DFT results

Mo2Fe in P-3m1, #164 (P-3m1 configuration, 42% heteroatomic pairs) was studied in vdW-DF-cx, where its E_f equals 0.12 eV/atom.
A 2D slab of SnGeSb4Te8 (uniaxially strained by +2% along a shortest lattice vector, transverse dimensions unchanged) was studied in rev-vdW-DF2, where its effective mass of electrons equals 0.10 mₑ.
CuAu-ordered GaInP2 in P-4m2, #115 was studied in DFT (LDA), where its elastic stiffness coefficient c33 equals 120.1 GPa, its elastic stiffness coefficient c44 equals 54.53 GPa, its Poisson's ratio from the Hill-averaged bulk and shear moduli equals 0.280, its estimated Vickers hardness (empirical correlation) equals 6.334 GPa, its aggregate compressional wave velocity V_P equals 5.460 km/s and its S-wave velocity of the polycrystalline material equals 3.019 km/s.
Within SevenNet-0 (machine-learned potential), ZnNaHCl2 in Pmmm, #47 (remark: without LO-TO splitting) is found to have a highest optical phonon frequency at Γ of 1797 1/cm.